Simulation summary

We ran DD-r2SCAN on the Ge_N defect in gallium(III) nitride (N↑ − N↓ equivalent to 1 μB at q = +4 and 2 μB at q = +3, higher-lying local minimum at q = +4) (remark: it has rearranged away from the named sites; one charge is never the lowest (negative U); the same atoms are lower as another defect; the spin is unsure; such values missed their lab check) and found that its classical (Franck-Condon) emission energy for radiative electron capture at charge +4 is 1.31 eV and its vertical excitation energy from the VBM to the defect level, initial charge state +4 is 2.38 eV.

We ran HSE06 on the Hg_Si defect in quartz (silicon dioxide) [P3_221] (μ_tot(q = +1) = 1 μB, μ_tot(q = 0) = 0 μB) (remark: it has rearranged away from the named sites; the same atoms are lower as another defect; such energies were too low in their lab check) and found that its classical (Franck-Condon) emission energy for radiative electron capture at charge +1 is 6.06 eV and its vertical excitation energy from the VBM to the defect level, initial charge state +1 is 1.77 eV.

When the Sc_Si defect in silicon (N↑ − N↓ equivalent to 0 μB at q = +1 and 1 μB at q = 0, higher-lying local minimum at q = 0) is calculated with HSE06 (remark: it has rearranged away from the named sites; such energies were too low in their lab check), the classical (Franck-Condon) emission energy for radiative electron capture at charge +1 is 0.66 eV, the E_opt (vertical), electron photoionization to the conduction band from charge 0 is 0.81 eV, the vertical luminescence energy for valence-band hole capture, initial defect charge 0 is 0.33 eV and the vertical excitation energy from the VBM to the defect level, initial charge state +1 is 0.48 eV.

When the Re_Zr defect in monoclinic zirconium dioxide (μ_tot(q = +3) = 0 μB, μ_tot(q = +2) = 1 μB) is calculated with HISS (remark: the host also self-traps holes; such values missed their lab check), the vertical luminescence energy for valence-band hole capture, initial defect charge +2 is 0.70 eV and the vertical excitation energy from the VBM to the defect level, initial charge state +3 is 2.68 eV.

We ran HISS on the Sn_Hf defect in monoclinic hafnia (μ_tot(q = +1) = 1 μB, μ_tot(q = 0) = 0 μB) (remark: such values missed their lab check) and found that its classical (Franck-Condon) emission energy for radiative electron capture at charge +1 is 4.48 eV.

We ran DD-r2SCAN on Y on Si's site in β-Si3N4 [P63/m] (net spin 1 μB at charge 0 and 0 μB at charge -1) (remark: such values missed their lab check) and found that its classical (Franck-Condon) emission energy for radiative electron capture at charge 0 is 4.83 eV, its E_opt (vertical), electron photoionization to the conduction band from charge -1 is 6.54 eV, its vertical luminescence energy for valence-band hole capture, initial defect charge -1 is 0.41 eV and its vertical excitation energy from the VBM to the defect level, initial charge state 0 is 2.12 eV.

We ran HSE06 on the S_Si defect in 4H-silicon carbide [P6_3mc] (Si_k site, net magnetic moment 1 μB when the charge is +1 and 0 μB when it is 0) (remark: the same atoms are lower as another defect; such energies were too low in their lab check) and found that its classical (Franck-Condon) emission energy for radiative electron capture at charge +1 is 0.52 eV, its E_opt (vertical), electron photoionization to the conduction band from charge 0 is 1.38 eV, its vertical luminescence energy for valence-band hole capture, initial defect charge 0 is 1.76 eV and its vertical excitation energy from the VBM to the defect level, initial charge state +1 is 2.62 eV.

When Hg on Ge's site in diamond-cubic Ge [Fd-3m] (net spin 2 μB at charge 0 and 1 μB at charge -1) is calculated with HISS (remark: the spin is unsure; such values missed their lab check), the classical (Franck-Condon) emission energy for radiative electron capture at charge 0 is 0.79 eV, the E_opt (vertical), electron photoionization to the conduction band from charge -1 is 0.93 eV, the vertical luminescence energy for valence-band hole capture, initial defect charge -1 is 0.13 eV and the vertical excitation energy from the VBM to the defect level, initial charge state 0 is 0.27 eV.

When Te on O's site in beta-Ga2O3 [C2/m] (on the O site with 3 Ga neighbours at a mean 1.91 Å, net spin 0 μB at charge +4 and 1 μB at charge +3) is calculated with HSE06 (remark: the same atoms are lower as another defect; a lower electronic state was found; one charge is never the lowest (negative U); the host also self-traps holes; such energies were too low in their lab check), the vertical luminescence energy for valence-band hole capture, initial defect charge +3 is 0.07 eV.

When the Se_O defect in monoclinic IGZO [P2/m] (cation-ordered structure, O site coordinated by 1 Ga + 3 In, average distance 2.15 Å, total magnetic moment 1 μB for q = +1 and 0 μB for q = 0, metastable configuration for q = +1) is calculated with HSE06 (remark: one charge is never the lowest (negative U); such energies were too low in their lab check), the classical (Franck-Condon) emission energy for radiative electron capture at charge +1 is 1.22 eV, the E_opt (vertical), electron photoionization to the conduction band from charge 0 is 2.91 eV, the vertical luminescence energy for valence-band hole capture, initial defect charge 0 is 0.11 eV and the vertical excitation energy from the VBM to the defect level, initial charge state +1 is 1.80 eV.

When N on Al's site in wurtzite AlN [P63mc] (net spin 1 μB at charge +3 and 0 μB at charge +2, in a metastable form at charge +2) is calculated with r2SCAN (remark: one charge would lose its carrier to a band; such energies were too low in their lab check), the classical (Franck-Condon) emission energy for radiative electron capture at charge +3 is 4.18 eV and the vertical excitation energy from the VBM to the defect level, initial charge state +3 is 0.72 eV.